First-principles data

Formula & Space group & Theory & Remark & ΔE$_{mix}$ vs. R-3m Pd$_4$Ni and R-3m Ag$_4$Ni [meV per atom] \\
\hline
monoclinic Ag$_2$Pd$_2$Ni & P2/m & LDA & doubtful: it includes the strain energy of another functional's geometry & -12.94 \\